DFT results

amorphous HfO₂ with fluorine, reconstructed, recoil ejection of HfF4 from the surface, kick along the outward normal to the entire HfF₄ group with the ligands it shares with neighbours, 2 Hf–O and 3 F–Hf surface bonds, Hf 1.90 Å beneath the top atom, cell area 1.19 nm², 0 K
functional: RPBE on r2SCAN geometries
remark: not checked against measurements; a learned potential made the glass
neutral HfF₄ removal energy at frozen geometry: 10.24 eV